Calculated properties

* K-substituted polar orthorhombic HfO<sub>2</sub> with K on 6.25% of cation sites and 4.69% of the O sites vacant to compensate it, 0 GPa, Hf<sub>30</sub>K<sub>2</sub>O<sub>61</sub> quasirandom supercell, single configuration, single domain, 1-axis on the long axis, 3-axis on the polarization vector as defined from cubic fluorite: r²SCAN+rVV10 (remark: the polar phase is strongly distorted) electronic (clamped-ion) part of the piezoelectric coefficient e33 0.33 C/m², internal-strain term of e33 -1.37 C/m², unrelaxed-ion elastic constant C33 427 GPa